Task: estimate the r2SCAN shifted to the HSE06 gap result for orthorhombic NaSc(CN₂)₂ (Pbcn).
Answer: lowest photon energy with direct absorption coefficient α_dir ≥ 1 μm⁻¹ 4.54 eV, calculated offset of the absorption onset above the band gap 0.13 eV, lowest photon energy with direct absorption coefficient α_dir ≥ 10 μm⁻¹ 4.73 eV, direct absorption coefficient at 589 nm 0.00 per μm and ideal solar cell efficiency for a 0.5 μm thick absorber with direct absorption only 0.0 %